Crystal, Symmetry, Case, Theory, Remark, Result
TiNbO4, C2/m, -, BEEF-vdW, "doubtful: the average over energy may be far from the value at the Fermi level itself, and can even change the other way", electronic density of states near the Fermi level (within about 0.4 eV) 0.548 states/eV per atom
TaRh, Pnma, -, r2SCAN-L, -, electronic density of states near the Fermi level (within about 0.4 eV) 0.769 states/eV per atom
Cu4SiGeTe6, Cm, -, hybrid DFT (HSE06), -, electronic density of states near the Fermi level (within about 0.4 eV) 0.086 states/eV per atom
Ta2VSnSe8, P3m1, -2% [11-20] uniaxial strain, r2SCAN+rVV10, -, electronic density of states near the Fermi level (within about 0.4 eV) 0.417 states/eV per atom; spin polarization near the Fermi level 30.83 %; maximum local spin moment 1.454 μB; E(ε) − E(0) 2.823 meV per atom; uniaxial stress σ (positive in tension) -2.295 GPa